CuAlTeSe [I2<sub>1</sub>2<sub>1</sub>2<sub>1</sub>], mobile electrons by HSE06 with spin–orbit coupling → thermopower S with 1e+18 carriers/cm³ at 600 K -375 μV/K, thermopower S with 1e+19 carriers/cm³ at 600 K -190 μV/K, thermopower S with 1e+20 carriers/cm³ at 600 K -66 μV/K